A (100)-cut slab of Fe2Co3Ni2 (about 8 Å thick (on the ordered crystal's own axes)) was studied in N12, where its work function equals 3.89 eV.
tetragonal TiRh4Zn2Ga (space group P4/mmm, #123) was studied in r2SCAN, where its DOS near EF (about ±0.4 eV) equals 0.235 states/eV per atom.
Within r2SCAN, a neutral Ag-on-Pt antisite (site 3 of 5) in Pt12AgZn3 (space group P4/mmm) (32-atom cell) is found to have a DOS near EF (about ±0.4 eV) of 0.721 states/eV per atom.
Within vdW-DF-cx, S_O (site 3 of 3) in C-type Lu2Si2O7 (1 in 28) (remark: doubtful: it includes the strain energy of another functional's geometry) is found to have an energy of substitution of 3.93 eV.